formula  symmetry  functional  result
ordered LiBr0.8Cl0.2  P3m1, trigonal  r2SCAN with spin–orbit coupling  band gap E_g including spin-orbit coupling (r2SCAN) 5.40 eV
Ag2InSe2S  Cc, monoclinic  r2SCAN+rVV10  rigidity modulus 8.2 GPa; modulus of elasticity in tension 23.6 GPa; Poisson ratio 0.43; ρ 5.62 g/cm3; inverse volume compressibility 57.4 GPa; elastic anisotropy (universal index) 3.2